amorphous SiO<sub>2</sub> slab bearing 4.1 OH per square nanometer of surface, band of the O-H stretch of weakly hydrogen-bonded OH bonded to Hf and Si (one mode per cell) at the reacting site after the step O-H* + O-Hf(OH)3* → (O)2Hf(OH)2* + H2O (earlier: HfCl4 binds at O-H and loses Cl as HCl, then H2O replaces the grafted group's Cl with OH, releasing HCl (three times)), 1.5 nm² cell / r2SCAN+rVV10 (remark: not checked against measurements; one small patch, and a learned potential made the glass; the product may have lower forms) / absolute IR intensity A per cell (E-field perpendicular to the surface): 6.2 km/mol